Within r²SCAN+rVV10, Fm-3m CaS(100) on F-43m BeSe(110) is found to have a work of separation W_sep of 0.295 J m⁻², a minimum distance across the interface d_min of 2.12 angstrom and an interfacial dipole of -0.978 eV.